CH3CH(CH3)N* dissociating to CH3C(CH3)N* + H* on Al/Cu-terminated θ-CuAl2(101) by rev-vdW-DF2 (remark: not checked against measurements) => reaction energy (each species adsorbed separately) 0.49 eV
amorphous Si2N2O with 1.7 NH2, 3.4 OH and 3.4 NH per nm², etch step (*NH)2(*O)Si(OH) + H2O(g) + H2O(g) → (*NH)2Si(OH)2 + *OH + H2O(g) (H2O breaking the Si-O back bond, with a second H2O as the proton's relay), at the Si that starts bonded to O at 1.62, O at 1.66, N at 1.70 and N at 1.73 Å, whose 1.66 Å bond breaks, 1.18 nm² cell by rev-vdW-DF2//r2SCAN+rVV10 (remark: not checked against measurements; its edge-sharing tetrahedra may be unusually reactive; one patch of a glass that a learned potential made; one site of one small amorphous model; the surface is metastable, as it has a lower form) => reaction energy (from the separated reactants to the separated products) -0.39 eV, reaction energy (from the separated reactants to the adsorbed products, before desorption) -0.94 eV, desorption energy of the gaseous product 0.55 eV
Al(C2H5)2Br(ads) → Al(C2H5)Br(ads) + C2H5(ads) on Al-terminated ZrAl3-type ZrAl3(110) by RPBE//rev-vdW-DF2 (remark: this method puts whole depositions too far uphill) => reaction energy (each species adsorbed separately) -0.32 eV
the reaction CH2CHCH* + O* → CHCHCH* + OH* on Rh(100) by rev-vdW-DF2 (remark: not checked against measurements) => reaction energy (each species adsorbed separately) -0.27 eV
bond cleavage in Si2H6* to yield SiH3SiH2* and H* on Ru(0001) with an acetylacetonate adlayer of 2.5 ligands nm⁻², 1.59 nm² cell, acac: acetylacetonate by rev-vdW-DF2 (remark: not checked against measurements; an adsorbate has partly split; an adsorbed state may be short-lived; it may split as it lands) => reaction energy (each species adsorbed separately) 0.02 eV
the reaction HI* + O* → OH* + I* on Mo/Si-terminated tetragonal MoSi2(110) by RPBE//rev-vdW-DF2 (remark: not checked against measurements) => reaction energy (each species adsorbed separately) -0.86 eV
the reaction CHCHCHCHCCH2C* → CHCCHCHCCH2C* + H* on Ir(100) by rev-vdW-DF2 (remark: not checked against measurements) => reaction energy (each species adsorbed separately) -0.67 eV
the reaction Al(CH3CH(CH2)CH3)F2* → AlF2* + CH3CH(CH2)CH3* on Al-terminated NiAl(100) by optB88-vdW//rev-vdW-DF2 (remark: this method puts whole depositions too far uphill) => reaction energy (each species adsorbed separately) 0.11 eV
CaMgSi2O6 glass, reaction Ca-O + H2 → Ca-H + H-O of one molecule with one Ca-O bond, for one 2.31 Å bond chosen for a low-energy transition state, attacked Ca bonded to 6 O, leaving O bonded to 1 Si and 2 Ca at 108° and 132° to that bond by r2SCAN+rVV10 (remark: this method missed its lab check on reaction energies; a learned potential made the glass; other bonds change too; the search is unsure in glasses with a metal; the attacked bond doesn't fully break) => reaction energy (from the free gas and the empty glass, negative if favourable) 0.83 eV
SiH3F* → SiH2F* + H* step on ZrSi2(021) with Si termination and axes c < a < b by RPBE//rev-vdW-DF2 (remark: not checked against measurements) => reaction energy (each species adsorbed separately) -1.02 eV
bond cleavage in SiH3CH3* giving SiH2CH3* + H* on Si-terminated C54-TiSi2(111) after preadsorption of 17.6 Ti atoms nm⁻², in-plane cell area 1.36 nm² by r2SCAN+rVV10//rev-vdW-DF2 (remark: not checked against measurements; the program warned about an electronic state; an adsorbed state may be short-lived; it may split as it lands; may include the slab's own magnetism) => reaction energy (each species adsorbed separately) -0.80 eV
CH3NH2* → CH2NH2* + H* on Pt(111) by RPBE//rev-vdW-DF2 (remark: not checked against measurements) => reaction energy (each species adsorbed separately) 0.17 eV
surface reaction SiClI(a) → SiI(a) + Cl(a) on the Si termination of HfSi(210) (unit cell axes b < c < a) by optB88-vdW//rev-vdW-DF2 (remark: not checked against measurements) => reaction energy (each species adsorbed separately) -0.30 eV
elementary step Al(CH3CH(CH2)CH3)(C5H4Et)* -> Al(CH3CH(CH2)CH3)* + C5H4Et* over Al/Ru-terminated RuAl(110) by RPBE//rev-vdW-DF2 (remark: this method puts whole depositions too far uphill; an adsorbate's ring lies on the surface, and has nearly left its metal) => reaction energy (each species adsorbed separately) -0.62 eV
porous organosilicate glass (SiCOH) with two methyl groups to three Si (modelled as Si27C18O45H54), reaction Si-CH3 + H2S → Si-SH + CH4 of one molecule with one Si-CH3 bond, at one 1.84 Å bond picked as typical, with the attacked Si bonded to O at 1.62, O at 1.62, O at 1.64 and C at 1.84 Å, and the leaving C to H at 1.09, H at 1.09, H at 1.10 and Si at 1.84 Å at angles of 111°, 111° and 111° to the bond by r2SCAN+rVV10 (remark: this method missed its lab check on reaction energies; the glass is a bond-switching model) => reaction energy (from the free gas and the empty glass, with the by-product removed to the gas, negative if favourable) -0.65 eV
(111) surface of germanium with every outermost atom terminated by a single hydrogen atom, etch step (*Ge)GeF3 + HF(g) + NH3(g) → *GeH + GeF4(g) + NH3(g) (HF breaking the last Ge-Ge back bond, with NH3 as the proton's relay; once the site has reacted with 2 HF), simulation cell of 1.25 nm² by HSE06-D3(BJ)//r2SCAN+rVV10 with a ωB97M-V cluster correction (remark: not checked against measurements; may include the relief of strain in an etched pit) => reaction energy (from the separated reactants to the separated products) 0.12 eV, reaction energy (from the separated reactants to the adsorbed products, before desorption) -0.36 eV, desorption energy of both gaseous products 0.48 eV
CH3N_ad → CH3_ad + N_ad on the (010) facet of ScSi terminated by both Sc and Si (axis lengths c < a < b) by optB88-vdW//rev-vdW-DF2 (remark: not checked against measurements) => reaction energy (each species adsorbed separately) -0.53 eV
(1-102) surface of α-Al2O3, hydroxylated with 4.1 terminal and 4.1 bridging OH per nm², reaction O-H* + TiCl4 → O-TiCl3* + HCl (first ligand exchange), in-plane supercell area of 1.22 nm² by HSE06-D3(BJ)//r2SCAN+rVV10 (remark: not checked against measurements; other bonds change too) => reaction energy (from the separated reactants to the separated products) -2.04 eV
In2O3 glass, reaction In-O + H2 → In-H + H-O of one molecule with one In-O bond, mean from a sample of 3 typical bonds by r2SCAN+rVV10 (remark: this method missed its lab check on reaction energies; a learned potential made the glass; the search is unsure in glasses with a metal; reducing the cations instead may be far more favourable) => reaction energy (from the free gas and the empty glass, negative if favourable) 1.10 eV
the reaction AlH(CH3)* → AlH* + CH3* on Al/Cu-terminated η2-CuAl(001) (axes b < c < a) by RPBE//rev-vdW-DF2 (remark: this method puts whole depositions too far uphill) => reaction energy (each species adsorbed separately) 0.15 eV
amorphous SiOCN with 11% H (modelled as Si40O40N18C10H14), reaction Si-O + CH3OH → Si-OCH3 + H-O of one molecule with one Si-O bond, at one 1.68 Å bond picked for a low product, with the attacked Si bonded to 2 O, 1 N and 1 C, and the leaving O to 2 Si at an angle of 153° to the bond by r2SCAN+rVV10 (remark: this method missed its lab check on reaction energies; the glass is a bond-switching model) => reaction energy (from the free gas and the empty glass, negative if favourable) -0.93 eV
the reaction Al(CH3)2Cl* → Al(CH3)Cl* + CH3* on Al-terminated Ni2Al3(10-11) by r2SCAN+rVV10//rev-vdW-DF2 (remark: this method puts whole depositions too far uphill) => reaction energy (each species adsorbed separately) -0.20 eV
reaction Co(acac)3* → Co(CH3C(O)CC(CH3)O)(acac)2* + H* on Co/Si-terminated CoSi2(110), acac: acetylacetonate by r2SCAN+rVV10//rev-vdW-DF2 (remark: this method puts whole depositions too far uphill) => reaction energy (each species adsorbed separately) -1.36 eV
organosilicate glass (SiCOH) with CH3/Si = 1 (Si22C22O33H66 model), reaction Si-CH3 + CH3OH → Si-OCH3 + CH4 of one molecule with one Si-CH3 bond, minimum from a search over such bonds by r2SCAN+rVV10 (remark: this method missed its lab check on reaction energies; the glass is a bond-switching model) => reaction energy (from the free gas and the empty glass, with the by-product removed to the gas, negative if favourable) -1.40 eV
amorphous SiO2 with 4.1 OH per nm², reaction O-H* + O-Ta(NMe2)4* → (O)2Ta(NMe2)3* + HNMe2 (later ligand exchange; following O-H* + Ta(NMe2)5 → O-Ta(NMe2)4* + HNMe2; the grafted Ta is bonded to one O of the surface), 1.45 nm² cell by r2SCAN+rVV10 (remark: not checked against measurements; one patch of a glass that a learned potential made) => reaction energy (to the separated products) 0.14 eV, reaction energy (to the separated products, at the best site found) -0.04 eV, reaction energy (to the adsorbed products, before desorption) -0.76 eV, desorption energy of the gaseous product 0.89 eV
β-Si3N4(0001) with 6.0 NH2 and 6.0 NH per nm², reaction N-SiHCl2* + NH2 → N-SiHCl(NH2)* + Cl (ligand's substitution by a radical; following N-H* + SiHCl3 → N-SiHCl2* + HCl; the grafted Si is bonded to one NH of the surface), 1.50 nm² cell by HSE06-D3(BJ)//r2SCAN+rVV10 with a CCSD(T) cluster correction (remark: not checked against measurements) => reaction energy (from the separated reactants to the separated products) 0.04 eV
ligand-loss step Ti(cyclo[CCHCHCHCH])(ad) → cyclo[CCHCHCHCH](ad) + Ti(ad) on the Si/Ti-terminated (0001) facet of Ti5Si3 by rev-vdW-DF2 (remark: this method puts whole depositions too far uphill; the program warned about an electronic state) => reaction energy (each species adsorbed separately) 0.32 eV
decomposition of adsorbed Mo(NH3)(PF3)4 to adsorbed Mo(PF3)4 and NH3 over the Mo/N-terminated (001) surface of β-Mo2N by rev-vdW-DF2 (remark: this method puts whole depositions too far uphill; the program warned about an electronic state) => reaction energy (each species adsorbed separately) -1.60 eV
otherwise H-covered Si(001)-2×1 with unrebonded SB steps, reaction SbH3(g) → SbH2* + H* (dissociative adsorption) at two neighbouring atoms of a step's edge (bare Si and bare Si), 4.73 nm² cell by rev-vdW-DF2//r2SCAN+rVV10 (remark: not checked against measurements) => reaction energy (from the separated reactants to the product) -2.68 eV
five-coordinate site of GaF3(01-12), ligand transfer F* + HBr → Br* + HF, which hands Br to a top Ga atom (originally bonded to 5 F), surface area of 2.01 nm² per cell by ωB97M-V//r2SCAN+rVV10 (remark: not checked against measurements) => reaction energy (from the separated reactants to the separated products) -0.26 eV, reaction energy (from the separated reactants to the adsorbed products, before desorption) -1.55 eV, desorption energy of the gaseous product 1.29 eV
La2O3 glass, reaction La-O + CH3OH → La-OCH3 + H-O of one molecule with one La-O bond, for one 2.41 Å bond chosen as representative, with 6 O around the La under attack and 4 La around the leaving O, at 95°, 98° and 110° to the bond by r2SCAN+rVV10 (remark: this method missed its lab check on reaction energies; a learned potential made the glass; other bonds change too; the search is unsure in glasses with a metal; the molecule falls apart with no barrier; the attacked bond doesn't fully break; the search may have missed a lower form) => reaction energy (from the free gas and the empty glass, negative if favourable) 0.55 eV
the reaction TiBr* → Ti* + Br* on Al-terminated Al3Ti(110) precovered with 5.7 Al(CH3) per nm², 1.4 nm² cell by rev-vdW-DF2 (remark: this method puts whole depositions too far uphill; the layer rearranges into a lower form than its reference; an adsorbed state may be short-lived; the layer has a lower arrangement that the search missed; the search may have missed a lower arrangement of the layer) => reaction energy (each species adsorbed separately) 0.51 eV